We ran PET-OMat-S (machine-learned potential) on NbWMo2 (P2/m, monoclinic) and found that its frequency of the lowest Γ-point optical mode (negative values denote imaginary frequencies) is 154.9 1/cm.